DFT results

Compound; Symmetry; System; Functional; Remark; Result
AgCu intermetallic; No. 123; (110) surface, 4.1 Å thick film; r2SCAN; -; surface energy 1.24 J/m2
LaCu₂Au intermetallic; No. 63; -; HSE06; -; "density of states within about 0.4 eV of the Fermi level 0.433 states/eV per atom; highest zone-centre vibration of the computed cell 167.1 cm⁻¹; energy of mixing from LaAu3 and LaCu3 in the P63/mmc structure -44.18 meV/atom"
Pt₂Ni₃Sn₄ intermetallic; No. 156; neutral nickel-on-platinum antisite defect (8-fold site), 36-atom supercell, elemental reference states; HSE06; doubtful: it includes the strain energy of another functional's geometry; formation energy 1.22 eV
Ti₅V₈ intermetallic; No. 166; neutral vanadium vacancy defect (12-fold site), supercell of 52 atoms; HSE06; -; density of states within about 0.4 eV of the Fermi level 0.968 states/eV per atom
WPt₆In intermetallic; No. 123; neutral indium-on-platinum antisite defect (next to 4 In and 8 Pt), 32-atom supercell, elemental reference states; r2SCAN; -; formation energy 0.94 eV
Co₄Pd intermetallic; No. 166; -; MEAM (force field); -; volume 11.9 Å³/atom
Y₃Fe₂Ge₇ (yttrium iron germanide); No. 10; neutral iron vacancy defect, 24-atom supercell, elemental reference states; r2SCAN; -; formation energy 0.31 eV
β-BiTaO₄; -; germanium substituting for tantalum (site 1 of 2), 1 of 4 replaced; PBEsol; -; substitution energy 6.06 eV
Mg₃La₂YZn₆In₃; No. 22; -; SOGGA; -; density of states within about 0.4 eV of the Fermi level 0.535 states/eV per atom
CsCd₂BO₃Cl₂; No. 155; -; PBEsol+D3; -; bulk modulus 25 GPa
MgCd₇Se₄Te₄; No. 8; middle pair; HSE06; doubtful: the cells may differ in a second way, such as a distortion that only some of them made, so their differences needn't come from the stated change; interaction energy of the pair (negative for attraction) 0.099 eV
ScZrSi (scandium zirconium silicide); No. 129; neutral scandium-on-zirconium antisite defect, 24-atom supercell, elemental reference states; HSE06; doubtful: it includes the strain energy of another functional's geometry; formation energy 0.04 eV
Hf3Zr2Mn; Cmmm; (100) surface, 4.9 Å film; MACE-MPA-0 (machine-learned potential); -; surface energy 1.33 J/m2
PtAgCu₃ intermetallic; No. 107; neutral copper vacancy defect (next to 9 Cu and 4 Pt), supercell of 45 atoms; r2SCAN; -; "mean outward shift of the defect site's first shell of neighbours -0.056 Å; largest shift of a host atom 0.163 Å"
Ga₂MnWO₈ (gallium manganese tungsten oxide); No. 65; (010) surface, 10.0 Å thick film; MACE-MPA-0 (machine-learned potential); -; surface energy 0.26 J/m2
HBiSe2O6; Cc; -; LDA; -; hole mass (harmonic mean over directions) 4.098 m_e
MgZn₂SSe₂(112̄0) slab; No. 156; 4.0 Å thick film; r2SCAN; -; electron affinity 3.10 eV
Ti₄Ir₂Co intermetallic; No. 166; neutral titanium vacancy defect (7-fold site), supercell of 28 atoms; PBEsol+DMFT; -; "largest lasting moment of a d shell in the paramagnet 0.335 μB; largest instantaneous moment of a d shell 1.603 μB"
FrAgS (francium silver sulfide); No. 63; -; PBEsol; -; "lattice constant a 7.141 Å; lattice constant b 9.104 Å; lattice constant c 6.326 Å"
Mg₂NiBr₆ (magnesium nickel bromide); No. 12; freestanding sheet, layer count 1; r²SCAN+rVV10; -; electron affinity 4.89 eV
MoNiB₂ (molybdenum nickel boride); No. 62; (001) surface, 4.5 Å thick film; PBEsol; -; density of states within about 0.2 eV of the Fermi level 0.580 states/eV per atom
CaNi3Al2; P6/mmm; Ba substituting for Ca, 1 in 6; rev-vdW-DF2; doubtful: it includes the strain energy of another functional's geometry; substitution energy 1.05 eV
Ti5Te; Cmmm; (100) surface, 4.0 Å film; HSE03; doubtful: it includes the strain energy of another functional's geometry; surface energy 1.56 J/m2
beta-GaS; -; bismuth substituting for sulfur, 1 of 16 replaced; r²SCAN+D3(BJ); -; "lattice constant a 3.590 Å; lattice constant c 15.99 Å; mean distance from the doped site to its 3 nearest neighbours 2.722 Å; change in volume per atom 3.754 %"